PET-OMat-S (machine-learned potential) gives NbMoC2 in P-62m a ΔEf of -0.20 eV atom⁻¹. WC gives BiSbOSe2 in Cmc21 (remark: doubtful: it includes the strain energy of another functional's geometry) a ΔEf of -0.56 eV atom⁻¹. PBEsol gives TiRhAgAl in I-4m2 a ΔEf of -0.37 eV atom⁻¹. BLYP gives Na2TlSbO4 in I-42m (remark: doubtful: it includes the strain energy of another functional's geometry) a ΔEf of -1.38 eV atom⁻¹. BEEF-vdW gives CoCuAl2 in P4/mmm a ΔEf of -0.41 eV atom⁻¹. r2SCAN+rVV10 predicts that SnMo2S2Se4 in P3m1 has a ΔEf of -0.46 eV atom⁻¹. RPA@r2SCAN predicts that cubic perovskite cesium magnesium fluoride (initial structure: P4/mbm) has a ΔEf of -3.46 eV atom⁻¹. PBEsol predicts that Pb2HfSnO6 in Fm-3m has a ΔEf of -2.00 eV atom⁻¹.